AgInTeSe (I212121) by r2SCAN+D3(BJ) → energy of mixing from AgInTe2 and AgInSe2 in the I-42d structure 11.39 meV/atom
Ag2In2TeSe3 (C2, no. 5) by OFR2 → energy of mixing from AgInTe2 and AgInSe2 in the I-42d structure 5.685 meV/atom